Calculated properties

r²SCAN+rVV10 run on TiMnO4 (Cccm), neutral v_O (next to 1 Mn and 2 Ti), 36 atoms per supercell, pure elements as reference (remark: doubtful: it includes the strain energy of another functional's geometry) finished: defect formation energy = 3.7 eV
PBEsol run on RuRh2Ga3 (P-3m1), neutral v_Rh (site 3 of 3), 36 atoms per supercell, pure elements as reference finished: defect formation energy = 1.9 eV
HSE06 run on RhCu2Al3 (P-3m1), neutral N_i, 36 atoms per supercell, pure elements as reference (remark: doubtful: it includes the strain energy of another functional's geometry) finished: defect formation energy = 1.3 eV
HSE06 run on ThTl2F6 (P-62m), neutral v_F (1-fold site), 27 atoms per supercell, pure elements as reference (remark: doubtful: it includes the strain energy of another functional's geometry) finished: defect formation energy = 5.4 eV
r2SCAN run on SnGe3Si2N8 (C2/m), neutral Ge vacancy (6-fold site), 28-atom cell, from the pure elements (remark: doubtful) finished: defect formation energy = 6.5 eV
r2SCAN run on AuCu6Ga (P-6m2), neutral Cu vacancy (site 2 of 2), 24-atom cell, from the pure elements finished: defect formation energy = 0.8 eV
PBEsol run on Ag5InF8 (I-4), neutral v_Ag (4-fold site), 28 atoms per supercell, pure elements as reference finished: defect formation energy = 0.6 eV
PET-OMat-S (machine-learned potential) run on Mg2Pd5Au5 (C2/m), neutral Mg_Pd (next to 6 Au, 2 Mg and 4 Pd), 36 atoms per supercell, pure elements as reference finished: defect formation energy = -1.1 eV
LAK run on GeSi11 (P31m), neutral v_Si (site 1 of 5), germanium-rich, 36 atoms/cell (remark: doubtful: it includes the strain energy of another functional's geometry) finished: defect formation energy = 4.4 eV
r2SCAN run on Nb13Rh3 (Amm2), neutral Rh-on-Nb antisite (site 1 of 7), 32-atom cell, Nb-rich finished: defect formation energy = 0.6 eV
PBEsol run on Ba3CaSn2O9 (P-3m1), neutral v_O (next to 1 Ca and 1 Sn), 30 atoms per supercell, pure elements as reference finished: defect formation energy = -0.3 eV
LDA run on potassium tantalate (R-3), neutral Li_i, 40 atoms per supercell, pure elements as reference (remark: doubtful: it includes the strain energy of another functional's geometry) finished: defect formation energy = 0.2 eV
optB86b-vdW run on MgPb3S3Se (P1), neutral v_Mg, 32 atoms per supercell, pure elements as reference (remark: doubtful: it includes the strain energy of another functional's geometry) finished: defect formation energy = 3.9 eV
SevenNet-0 (machine-learned potential) run on In7GaPAs7 (P1), neutral As vacancy (site 2 of 7), 32-atom cell, from the pure elements finished: defect formation energy = 1.7 eV
PBEsol run on InGa6Sb7 (P1), neutral v_Ga (site 5 of 6), 28 atoms per supercell, pure elements as reference finished: defect formation energy = 2.0 eV
optB88-vdW run on Y2Pt6P (C2/m), neutral Pt interstitial, 36-atom cell, from the pure elements (remark: doubtful: it includes the strain energy of another functional's geometry) finished: defect formation energy = 2.9 eV
HSE06 run on Rb2AgAuH6 (I4/mmm), neutral Rb vacancy, 40-atom cell, from the pure elements (remark: doubtful: it includes the strain energy of another functional's geometry) finished: defect formation energy = 3.6 eV
PBEsol run on ordered Mg0.375Zn0.625S0.625Te0.375 (P3m1), neutral v_Zn (site 3 of 5), 48 atoms per supercell, pure elements as reference finished: defect formation energy = 3.4 eV
PBEsol run on GaAl2As3 (Cmc21), neutral v_Ga, 72 atoms per supercell, pure elements as reference (remark: doubtful) finished: defect formation energy = 3.6 eV
PBEsol run on tantalum diselenide, neutral Ta_Se in a sheet, selenium-rich, 36 atoms/cell finished: defect formation energy = 6.0 eV
r²SCAN+SOC run on ordered Hf0.25Zr0.75Zn2 (P3m1), neutral Zr_Zn (site 1 of 4), 36 atoms per supercell, pure elements as reference finished: defect formation energy = 0.7 eV
HSE06 run on Ba4Cu3O6Se (Im-3m), neutral Ar_i, 28 atoms per supercell, pure elements as reference (remark: doubtful: it includes the strain energy of another functional's geometry) finished: defect formation energy = 4.3 eV
PET-OMat-S (machine-learned potential) run on TiMoCo6 (P4/mmm), neutral Mo_Ti, 32 atoms per supercell, pure elements as reference finished: defect formation energy = 1.0 eV
MACE-MPA-0 (machine-learned potential) run on Zn2Cr3AlSe8 (R-3m), neutral v_Zn, 28 atoms per supercell, pure elements as reference finished: defect formation energy = 1.5 eV
PBEsol run on Ga5Al2As5Sb2 (Cm), neutral v_Sb (next to 4 Ga), 42 atoms per supercell, pure elements as reference finished: defect formation energy = 2.1 eV
r²SCAN+rVV10 run on Zr5TiZn6 (Cmmm), neutral Ti-on-Zn antisite (next to 1 Ti, 6 Zn and 7 Zr), 36-atom cell, from the pure elements finished: defect formation energy = 1.3 eV
PBEsol run on PtNiPb2O6 (R3), neutral Pb vacancy (site 1 of 2), 40-atom cell, from the pure elements (remark: not the ground state) finished: defect formation energy = 2.9 eV
HSE06 run on Ti4GeC2Bi (P-6m2), neutral Bi-on-Ti antisite (site 2 of 2), 32-atom cell, from the pure elements (remark: doubtful: it includes the strain energy of another functional's geometry) finished: defect formation energy = 6.0 eV
HSE06 run on Fr2HCl (R-3m), neutral v_Cl, 28 atoms per supercell, pure elements as reference (remark: doubtful: it includes the strain energy of another functional's geometry) finished: defect formation energy = 4.4 eV
r2SCAN run on Y2PtAl (P4/mmm), neutral Pt-on-Al antisite, 32-atom cell, from the pure elements finished: defect formation energy = -1.5 eV
r²SCAN+rVV10 run on Nb2PtSi2 (C2/m), neutral Pt vacancy, 30-atom cell, from the pure elements finished: defect formation energy = 1.8 eV
LDA run on In2Al5AsSb6 (Imm2), neutral In_Al (site 2 of 5), 28 atoms per supercell, pure elements as reference (remark: doubtful: it includes the strain energy of another functional's geometry) finished: defect formation energy = 0.1 eV